Formula	Space group	Theory	Result
HfRhSi2	Pmn21	PET-OMat-S (machine-learned potential)	volume 15.1 Å³/atom
cubic Co2InTi	Fm-3m, cubic	PBEsol	formation energy -0.29 eV/atom